{"compound": "AuBaGa2", "system": "slab cut parallel to the (001) plane, ~14 Å thick, indexed on the ordered crystal's axes, outermost Ga replaced by Cd", "method": "r²SCAN", "work function [eV]": 3.5}
{"compound": "Al3NiRu2", "space_group": "#123", "system": "(101) surface plane, thickness t = 8.4 Å", "method": "r2SCAN+rVV10", "work function [eV]": 4.0}
{"compound": "PtAg3", "space_group": "Pm-3m", "system": "(311) surface, 4.8 Å film", "method": "HSE03", "remark": "doubtful", "work function [eV]": 4.3}
{"compound": "La (lanthanum)", "system": "slab cut parallel to the (0001) plane, ≈15 Å thick, La → Ca substitution at the outermost La sites", "method": "GGA-PBEsol", "work function [eV]": 3.1}
{"compound": "CoCr", "space_group": "#51", "system": "(001) surface plane, thickness t = 12.9 Å", "method": "GGA-PBEsol", "work function [eV]": 4.4}
{"compound": "Co3Ta", "space_group": "#194", "system": "(0001) surface plane, thickness t = 8.2 Å", "method": "r²SCAN", "work function [eV]": 4.8}
{"compound": "SeSi2", "space_group": "#63", "system": "two-dimensional (2D) nanosheet, 2-layer-thick film", "method": "LDA", "work function [eV]": 4.8}
{"compound": "SiTa3", "space_group": "#82", "system": "(100) surface plane, thickness t = 10.2 Å", "method": "r2SCAN+SOC", "work function [eV]": 4.1}
{"compound": "Sb2ZnZr6", "space_group": "#189", "system": "(10-10) surface plane, thickness t = 6.6 Å", "method": "GGA-PBEsol", "work function [eV]": 3.8}
{"compound": "Pd3TiZn2", "space_group": "#123", "system": "(110) surface plane, thickness t = 8.1 Å", "method": "BEEF-vdW", "work function [eV]": 4.5}
{"compound": "Cu4Si", "space_group": "#87", "system": "(110) surface plane, thickness t = 11.9 Å", "method": "LDA", "work function [eV]": 4.2}
{"compound": "Co2Hf2In", "system": "slab cut parallel to the (100) plane, ~7 Å thick, indexed on the ordered crystal's axes, outermost Co replaced by Ir", "method": "r²SCAN", "work function [eV]": 3.9}